{"formula": "Pb2ZrTiO6", "sg": "Pmm2", "case": "ε_biax = -2.25% in the (100) plane", "xc": "DFT-PBE", "harmonic average of the effective mass of holes over crystal directions [m_e]": 0.709, "total energy per atom referenced to zero strain [meV/atom]": 8.693, "average in-plane stress (σxx + σyy)/2 (tensile > 0) [GPa]": -4.586}